Computed values

Q: What does r2SCAN give for tetragonal titanium platinum indium antimonide Ti2Pt2InSb (space group I-42d)?
A: The gap slope with pressure is 6.4 meV/GPa, the computed gap slope with log volume is -0.94 eV, the computed least direct gap slope with log volume is -0.94 eV and the hydrostatic bulk modulus is 147 GPa.

Task: estimate the r²SCAN+rVV10 result for SbSeBr (space group Pnma).
Answer: gap slope with pressure -65.4 meV/GPa, computed gap slope with log volume 1.39 eV, computed least direct gap slope with log volume 0.06 eV and hydrostatic bulk modulus 21.2 GPa